We ran r2SCAN on BN in F4̄3m (tensile loading in the [111] direction, uniaxial stress state) (remark: not checked against measurements) and found that its engineering tensile strain at peak stress is 9.5 %.

When Pt in Fm-3m (in tension along [110], other stresses relaxed) is calculated with r2SCAN (remark: not checked against measurements; a lower, probably false magnetic state was set aside; sensitive to the electronic smearing), the engineering tensile strain at peak stress is 3.0 %.

When Ta in Im-3m (in tension along [211], other stresses relaxed) is calculated with PBEsol (remark: not checked against measurements), the engineering tensile strain at peak stress is 17.5 %.

We ran RPBE on CaF₂ (calcium fluoride) in Fm3̄m (cubic fluorite phase, [100] tensile loading, zero lateral and shear stresses) (remark: not checked against measurements; in r2SCAN an instability sets in before the peak) and found that its engineering tensile strain at peak stress is 50 %.

When CeO₂ (cerium oxide) in Fm3̄m (cubic fluorite phase, [110] tensile loading, zero lateral and shear stresses) is calculated with r2SCAN (remark: not checked against measurements; in r2SCAN an instability sets in before the peak), the engineering tensile strain at peak stress is 27.5 %.

We ran RPBE on La₂O₃ (lanthanum oxide) in P3̄m1 (A-type structure, in tension along [0001], other stresses relaxed) (remark: not checked against measurements) and found that its engineering tensile strain at peak stress is 11.2 %.

We ran PBEsol on TiSi2 in Fddd (C54 structure, axes b < a < c, in tension along [101], other stresses relaxed) (remark: not checked against measurements) and found that its engineering tensile strain at peak stress is 15.8 %.

We ran r2SCAN on AlN (aluminum nitride) in P6₃mc (WZ, [21̄1̄0] tension, other σij = 0) (remark: not checked against measurements) and found that its engineering tensile strain at peak stress is 17.5 %.

We ran RPBE on WSi₂ (tungsten silicide) in I4/mmm (C11b crystal, stretched in the [110] direction, cell otherwise free to relax) (remark: not checked against measurements; in r2SCAN an instability sets in before the peak) and found that its engineering tensile strain at peak stress is 22.5 %.

We ran r2SCAN on Al in Fm3̄m (tensile loading in the [110] direction, uniaxial stress state) (remark: not checked against measurements) and found that its engineering tensile strain at peak stress is 12.5 %.

We ran PBEsol on Ge in Fd-3m (in tension along [100], other stresses relaxed) (remark: not checked against measurements) and found that its engineering tensile strain at peak stress is 23.7 %.

We ran PBEsol on intermetallic NiAl in Pm3̄m (tensile loading in the [110] direction, uniaxial stress state) (remark: not checked against measurements; in r2SCAN an instability sets in before the peak) and found that its engineering tensile strain at peak stress is 20 %.

We ran RPBE on LiNbO₃ (lithium niobium oxide) in R3c (LiNbO₃-type phase, stretched in the [0001] direction under uniaxial stress conditions) (remark: not checked against measurements; in r2SCAN an instability sets in before the peak) and found that its engineering tensile strain at peak stress is 17.5 %.

When ZrN (zirconium nitride) in Fm3̄m (tensile loading in the [100] direction, uniaxial stress state) is calculated with RPBE (remark: not checked against measurements; in r2SCAN an instability sets in before the peak), the engineering tensile strain at peak stress is 12.5 %.

We ran RPBE on W in Im3̄m (tensile loading in the [111] direction, uniaxial stress state) (remark: not checked against measurements) and found that its engineering tensile strain at peak stress is 25 %.

We ran RPBE on GaAs in F-43m (in tension along [211], other stresses relaxed) (remark: not checked against measurements) and found that its engineering tensile strain at peak stress is 16.3 %.

We ran PBEsol on Cu in Fm-3m (in tension along [110], other stresses relaxed) (remark: not checked against measurements) and found that its engineering tensile strain at peak stress is 7.5 %.

When MoSi₂ (molybdenum silicide) in I4/mmm (C11b crystal, stretched in the [111] direction, cell otherwise free to relax) is calculated with RPBE (remark: not checked against measurements; in r2SCAN an instability sets in before the peak), the engineering tensile strain at peak stress is 16.8 %.

We ran r2SCAN on MgO (magnesium oxide) in Fm3̄m (tensile loading in the [111] direction, uniaxial stress state) (remark: not checked against measurements; in r2SCAN an instability sets in before the peak) and found that its engineering tensile strain at peak stress is 42.5 %.

When SiC in P63mc (4H polytype, in tension along [2-1-13], other stresses relaxed) is calculated with PBEsol (remark: not checked against measurements), the engineering tensile strain at peak stress is 17.5 %.

When BaTiO₃ (barium titanium oxide) in P4mm (tetragonal perovskite structure, in tension along [110], other stresses relaxed) is calculated with PBEsol (remark: not checked against measurements; in r2SCAN the structure is unstable, or nearly so, even before it's strained; another distortion may set in much earlier; earlier instabilities weren't tested), the engineering tensile strain at peak stress is 42.5 %.

We ran PBEsol on Ir in Fm3̄m (tensile loading in the [111] direction, uniaxial stress state) (remark: not checked against measurements; in r2SCAN an instability sets in before the peak) and found that its engineering tensile strain at peak stress is 17.5 %.

When NiSi (nickel silicide) in Pnma (MnP-type phase, cell edges b < a < c, stretched along [010] with zero transverse and shear stresses) is calculated with r2SCAN (remark: not checked against measurements; not well converged with the k-mesh, so an early peak may not be real), the engineering tensile strain at peak stress is 16.6 %.

When C in Fd3̄m (tensile loading in the [111] direction, uniaxial stress state) is calculated with PBEsol (remark: not checked against measurements), the engineering tensile strain at peak stress is 13.8 %.